α-Ti by LAK (remark: not checked against measurements; the lattice has imaginary phonons at 295 K in one or more functionals) => spin-summed Fermi surface area 24.9 Å⁻², average carrier speed at the Fermi level 3.87 ×10⁵ m/s, density of states at the Fermi level 0.722 states/(eV atom)
tetragonal Au2YSi2 in No. 139 by GGA-PBEsol (remark: not checked against measurements) => spin-summed Fermi surface area 18.5 Å⁻², average carrier speed at the Fermi level 8.50 ×10⁵ m/s, density of states at the Fermi level 0.256 states/(eV atom)
orthorhombic ScGe2 in No. 63 by r2SCAN with spin–orbit coupling (remark: not checked against measurements) => spin-summed Fermi surface area 23.7 Å⁻², average carrier speed at the Fermi level 8.18 ×10⁵ m/s, density of states at the Fermi level 0.367 states/(eV atom)
bcc Ca by GGA-PBEsol (remark: not checked against measurements; the lattice has imaginary phonons at 295 K in one or more functionals) => spin-summed Fermi surface area 19.9 Å⁻², average carrier speed at the Fermi level 3.62 ×10⁵ m/s, density of states at the Fermi level 1.93 states/(eV atom)
orthorhombic CuMg2 in No. 70, cell axes in order of increasing length a, b, c by r²SCAN (remark: not checked against measurements) => spin-summed Fermi surface area 21.7 Å⁻², average carrier speed at the Fermi level 9.43 ×10⁵ m/s, density of states at the Fermi level 0.276 states/(eV atom)
LuNiC2 in Amm2 by RPBE (remark: not checked against measurements; the lattice has imaginary phonons at 295 K in one or more functionals) => spin-summed Fermi surface area 14.5 Å⁻², average carrier speed at the Fermi level 4.55 ×10⁵ m/s, density of states at the Fermi level 0.256 states/(eV atom)
CrB-type TaB by r2SCAN with spin–orbit coupling (remark: not checked against measurements) => spin-summed Fermi surface area 18.2 Å⁻², average carrier speed at the Fermi level 7.15 ×10⁵ m/s, density of states at the Fermi level 0.191 states/(eV atom)
tetragonal Cu2ScSi2 in No. 139 by r²SCAN (remark: not checked against measurements) => spin-summed Fermi surface area 16.6 Å⁻², average carrier speed at the Fermi level 7.74 ×10⁵ m/s, density of states at the Fermi level 0.202 states/(eV atom)
γ2′-CdAu by TASK (remark: not checked against measurements) => spin-summed Fermi surface area 32.9 Å⁻², average carrier speed at the Fermi level 16.1 ×10⁵ m/s, density of states at the Fermi level 0.243 states/(eV atom)
tetragonal Rh2YSi2 in No. 139 by RPBE (remark: not checked against measurements) => spin-summed Fermi surface area 19.8 Å⁻², average carrier speed at the Fermi level 5.36 ×10⁵ m/s, density of states at the Fermi level 0.520 states/(eV atom)
full-Heusler Ga2IrLi by LAK (remark: not checked against measurements) => spin-summed Fermi surface area 36.2 Å⁻², average carrier speed at the Fermi level 9.82 ×10⁵ m/s, density of states at the Fermi level 0.341 states/(eV atom)
cubic Cu4MgY in No. 216 by TASK (remark: not checked against measurements) => spin-summed Fermi surface area 22.5 Å⁻², average carrier speed at the Fermi level 6.33 ×10⁵ m/s, density of states at the Fermi level 0.359 states/(eV atom)